Simulation summary

With HSE06+SOC, we obtain for electrons in Ba6Nb2O11 [P1] a peak thermoelectric power factor per relaxation time at room temperature of 7.7 ×10¹⁰ W/(m K² s), a peak thermoelectric power factor per relaxation time at 600 K of 11 ×10¹⁰ W/(m K² s) and a peak thermoelectric power factor per relaxation time at 900 K of 11 ×10¹⁰ W/(m K² s).
With DFT (r2SCAN), we obtain for NiPtGa4 [P4/mmm] a Vzz(Pt) of -6.19 ×10²¹ V/m² and an electric field gradient asymmetry η at the platinum nucleus of 0.00.